DFT results

r2SCAN predicts that the (2 1 1) surface of indium germanate (In$_2$Ge$_2$O$_7$) (Fd$\bar{3}$m) has a surface formation energy of 1.7 J/m².
r2SCAN gives the (0 0 1) surface of Al$_2$AuAgCu$_2$Ni (P4/nmm) (slab: large) an O adsorption energy (r2SCAN) of 1.64 eV.